Computed values

crystal	symmetry	system	functional	remark	result
NbPd7	Fm-3m	at 3 GPa	SevenNet-l3i5 (machine-learned potential)	-	K_0 218 GPa
Ta2IrNi8	C2/m	-	PET-OMat-S (machine-learned potential)	without LO-TO splitting	highest optical phonon frequency at Γ 257 cm-1
V2TiReS8	Pm	-	r²SCAN+D3(BJ)	-	average volume per atom 17.6 Å³ per atom
Pb3Au2Zn2P4	P-3m1	-	PET-OMat-S (machine-learned potential)	-	K_0 65 GPa
Pt2Pd3Si4	P3m1, No. 156	2.5 GPa	r²SCAN	-	a-axis lattice constant 3.586 angstrom; lattice constant c 12.81 angstrom; mass per unit volume 9.568 g/cm^3; nearest-neighbor distance averaged over all atoms 2.384 angstrom; shortest Si–neighbor distance in the first coordination shell 2.318 angstrom; maximum distance from Si to its first-shell neighbors 2.551 angstrom
BaSrLi2Sb2	P-3m1	-	PET-MAD-S 1.6 (machine-learned potential)	-	G_H 23.74 GPa; isotropic Young's modulus in the Voigt–Reuss–Hill (VRH) scheme 57.12 GPa; C11 73.04 GPa; C12 13.36 GPa; C13 20.82 GPa; C33 40.14 GPa
InMnGaCl6	P312	spins alternating (10-10) planes	GGA-PBEsol	-	magnetic moment 0.00 μ_B/atom
Nb10Mo	C2/m, No. 12	6 GPa	r²SCAN	-	average volume per atom 17.2 Å³ per atom
VB2	R-3m	on the lattice of CrB2	rMS-RPBEl	-	near-Fermi-level density of states (DOS, window half-width ≈ 0.2 eV) 0.163 states/eV per atom
AgPbSBr	P4/nmm	-	rVV10	-	average volume per atom 34.8 Å³ per atom
LaYAsSb	R3m	-	r²SCAN	-	average volume per atom 29.8 Å³ per atom
Ti2VPt	Ama2, No. 40	-	OFR2	-	near-Fermi-level density of states (DOS, window half-width ≈ 0.2 eV) 0.854 states/eV per atom